Task: estimate the r2SCAN result for CdTe (space group Pm-3m).
Answer: computed band gap 0.00 eV
As measured, CdTe (F-43m) has a band gap of 1.45 eV (bulk).

Q: What does HSE06 give for indium nitride (InN) (+3.38% shear strain between [1-100] and [11-20])?
A: The computed band gap is 0.66 eV.
Experimentally, unstrained InN (P63mc) has a band gap of 0.7 eV (300 K, direct).